Simulation summary

La4P2STe (space group No. 10)
functional: r2SCAN+rVV10
mean Bader charge on lanthanum atoms: 1.63 e
mean Bader charge on phosphorus atoms: -1.85 e
mean Bader charge on tellurium atoms: -1.34 e
mean Bader charge on sulfur atoms: -1.47 e

Sn2SbSe (space group P4/mmm)
functional: r2SCAN+rVV10
mean Bader charge on tin atoms: 0.64 e
mean Bader charge on antimony atoms: -0.38 e
mean Bader charge on selenium atoms: -0.90 e